RuAl2 (Pnma) was studied in r2SCAN+SOC, where its energy of formation equals -0.67 eV/atom.
Within SCAN, CuAlTe2 (P42/m) is found to have a hole mass (harmonic mean over directions) of 0.766 m_e.
tetracyanoethylene (P2_1/c, monoclinic) was studied in MVS (remark: doubtful), where its hole mass (harmonic mean over directions) equals 2.082 m_e.
Within PBEsol+D3, calcium carbide-II (C2/c, monoclinic) (remark: doubtful: it includes the strain energy of another functional's geometry) is found to have an energy relative to the I4/mmm structure of -3.98 meV/atom.
CuIrTi6 (I4/mmm, tetragonal) was studied in PET-MAD-S 1.6 (machine-learned potential), where its bulk modulus equals 119 GPa.
Within r2SCAN, Ta2Pt2GeSi (Pmc21) is found to have a density of 15.20 g/cm³, a mean distance to the nearest neighbour of 2.482 Å, a lattice constant a of 3.823 Å, a lattice constant b of 7.513 Å, a lattice constant c of 6.486 Å and a mean distance from the Pt site to its 4 nearest neighbours of 2.465 Å.
Within PET-OMAD-S (machine-learned potential), Co8P8Te5Se3 (P1, triclinic) (under biaxial strain of -2% in the (001) plane) is found to have a volume of 15.2 Å³/atom.
Sn2Ta2O7 (C2/m) (+3% biaxial strain in the (001) plane) was studied in TM, where its calculated band gap equals 1.87 eV.